PBEsol predicts that niobium phosphide (P-6m2, No. 187) has a DOS within ~0.4 eV of E_F of 0.300 states/eV per atom.

r2SCAN predicts that intermetallic Pt12Pd2Au (C2/m, No. 12) (remark: doubtful) has a DOS within ~0.4 eV of E_F of 1.402 states/eV per atom.

r2SCAN gives C substituting for B in MgTiB4 (P6/mmm) (25% C) a DOS within ~0.4 eV of E_F of 0.241 states/eV per atom.

LDA predicts that the yttrium thorium nitride Y3ThN4 (Pm-3m, No. 221) has a DOS within ~0.4 eV of E_F of 0.175 states/eV per atom and a mixing energy relative to ThN and YN in the Fm-3m structure of 4.496 meV/atom.

LDA predicts that O substituting for N (site 1 of 2) in γ-Nb4N3 (I4/mmm) (16.7% O) has a DOS within ~0.4 eV of E_F of 0.375 states/eV per atom.

r2SCAN gives Zr2Mo2C3Si (P6_3mc, No. 186) a DOS within ~0.4 eV of E_F of 0.360 states/eV per atom.

r²SCAN+D3(BJ) predicts that I substituting for Se (site 1 of 3) in HfPtSe3Te (Pm) (16.7% I) has a DOS within ~0.4 eV of E_F of 0.400 states/eV per atom.

PBE+D3 predicts that a neutral Sb-site vacancy (VSb) (5-fold site) in strontium copper antimonide SrCu2Sb2 (P4/nmm, No. 129) (30 atoms/cell) (remark: doubtful) has a DOS within ~0.4 eV of E_F of 0.269 states/eV per atom.

vdW-DF-C09 gives the hafnium zirconium nitride Hf5Zr2N7 (R-3m, No. 166) a DOS within ~0.4 eV of E_F of 0.295 states/eV per atom.

BLYP predicts that Al substituting for Ge (AlGe) (next to 1 Ge and 3 Sn) in Ge3Sn (P3m1, No. 156) (1 of 27 replaced) has a DOS within ~0.4 eV of E_F of 0.120 states/eV per atom.

LDA gives neutral Nb on the Ti site (NbTi) in titanium niobium boride TiNbB4 (P-3m1, No. 164) (54 atoms/cell) a DOS within ~0.4 eV of E_F of 0.266 states/eV per atom.

PBEsol gives a neutral Mo-site vacancy (VMo) (site 1 of 2) in molybdenum chromium nitride Mo3CrN4 (P-3m1, No. 164) (32 atoms/cell) (remark: doubtful) a DOS within ~0.4 eV of E_F of 0.469 states/eV per atom, a spin polarisation of the electronic states near the Fermi level of 3.72 %, a net spin magnetization integrated over the cell of 0.317 μB and a maximum local spin moment of 1.485 μB.